Calculated properties

orthorhombic FeLaO3 [Pnma, no. 62] / HSE06 fit to orders, Monte Carlo / Néel temperature from HSE06 energy mapping: 557 K; vs experiment: Néel temperature = 740 K (orthorhombic perovskite)
4H-BaMnO3 [P63/mmc], transition: Néel / HSE06 fit to orders, Monte Carlo / Néel temperature from HSE06 energy mapping: 143 K; vs experiment: BaMnO3 (15R): Néel temperature = 230 K (approximate)
orthorhombic VCu3O6 [Cmc21, no. 36], transition: Néel / HSE06 fit to orders, Monte Carlo / Néel temperature from HSE06 energy mapping: 8 K
GdVO4 [I41/amd], transition: Néel / HSE06 fit to orders, Monte Carlo / Néel temperature from HSE06 energy mapping: 2 K; vs experiment: Néel temperature = 2.49 K
orthorhombic NiSeO4 [Cmcm, no. 63], transition: Néel / HSE06 fit to orders, Monte Carlo / Néel temperature from HSE06 energy mapping: 23 K; vs experiment: Néel temperature = 27 K (orthorhombic)
rhombohedral MoV3O6 [R3, no. 146], transition: Néel / HSE06 fit to orders, Monte Carlo / Néel temperature from HSE06 energy mapping: 245 K
mullite-type Al2Fe2Bi2O9, couplings: orders-hse06, transition: Néel, kelvin: 300 / HSE06 fit to orders, Monte Carlo (remark: classical, and 33 K with the quantum factor) / Néel temperature from HSE06 energy mapping: 23 K
MnFeSiO4 [Pnma], couplings: orders-hse06, transition: Néel, kelvin: 300 / HSE06 fit to orders, Monte Carlo (remark: classical, and 64 K with the quantum factor) / Néel temperature from HSE06 energy mapping: 45 K
β-NaFeO2-type FeLiO2, transition: Néel / HSE06 fit to orders, Monte Carlo / Néel temperature from HSE06 energy mapping: 610 K; vs experiment: FeLiO2 (γ (Q_I), tetragonal, ordered, I41/amd): Néel temperature = 315 K
triclinic TiAgF6 [P-1, no. 2], transition: Néel / HSE06 fit to orders, Monte Carlo / Néel temperature from HSE06 energy mapping: 6 K
orthorhombic FeNaO2 [Pna21, no. 33] / HSE06 fit to orders, Monte Carlo (remark: classical, and 953 K with the quantum factor) / Néel temperature from HSE06 energy mapping: 681 K; vs experiment: Néel temperature = 723 K (β, orthorhombic)
orthorhombic Cu3SiO4 [Cmme, no. 67], transition: Néel / HSE06 fit to orders, Monte Carlo / Néel temperature from HSE06 energy mapping: 28 K